Computed values

Formula & Symmetry & Functional & Result \\
\hline
Y3Se2S2 & C2/m & r2SCAN+rVV10 & PDOS(E_F) of yttrium 4d orbitals per eV per atom of Y 0.48; PDOS(E_F) of selenium 4p orbitals per eV per atom of Se 0.049; PDOS(E_F) of sulfur 3p orbitals per eV per atom of S 0.041 \\
Ba3Lu2O7 & I4/mmm, no. 139 & DFT (r2SCAN) & PDOS(E_F) of barium 5d orbitals per eV per atom of Ba 0.016; PDOS(E_F) of lutetium 5d orbitals per eV per atom of Lu 0.030; PDOS(E_F) of lutetium 4f orbitals per eV per atom of Lu 0.20; PDOS(E_F) of oxygen 2p orbitals per eV per atom of O 0.48 \\